{"compound": "Ni4SiGeO8", "space_group": "F-43m", "method": "LDA", "calculated Eg [eV]": 0.38}